formula & space group & system & theory & calculated E$_{g}$ [eV] & lab value \\
\hline
Cd$_{4}$Se$_{3}$Te & Cm, monoclinic & - & evGW0@PBEsol & 1.1 & - \\
AsOF & Cc, monoclinic & - & DD-RSH-CAM & 7.0 & - \\
ZrSSe & P$\bar{3}$m1, trigonal & - & HSE06+D3(BJ) & 1.0 & band gap 1.46 eV (single crystal, n-type, approximate) \\
antifluorite Li$_{2}$Te & - & -1.5% biaxial strain in the (001) plane & LC-ωPBE & 7.2 & - \\